Compound, System, Functional, Remark, Segregation energy relative to an interstitial site in bulk Cu (negative = favorable segregation) [eV]
C at the [001] Σ13 (320) symmetric tilt grain boundary in fcc Cu, "replacing the most tightly squeezed copper atom, one solute atom for every 0.69 nm²", DFT-r2SCAN, this method missed its lab check, -0.57